Computed values

With RPBE//r²SCAN+rVV10, we obtain for the etch step *Al + *NH2 + HCl(g) → *Al-Cl + NH3(g) (HCl turning NH2 into NH3; once the site has reacted with 1 HCl) on AlN(10-10), with one OH on each top Al and one H on each top N (0.93 nm² cell) (remark: not checked against measurements; a barrierless path may exist; includes the relief of any strain from the step before; other bonds change too; the path doesn't form the gaseous product; the surface is metastable, as it has a lower form) a reverse barrier from the adsorbed products of 3.12 eV.

With RPBE//r²SCAN+rVV10, we obtain for the etch step *TiF3 + HF(g) → *TiF3-F + H (on 1 O), where F is shared with Ti, Sr and Sr (HF splitting its H-F bond; once the site has reacted with 3 HF) on clean TiO2-terminated (001) surface of tetragonal SrTiO3 (simulation cell with a 1.21 nm² cross-section parallel to the surface) (remark: not checked against measurements; the product isn't quite the equation's) a reverse barrier from an intermediate of 1.03 eV.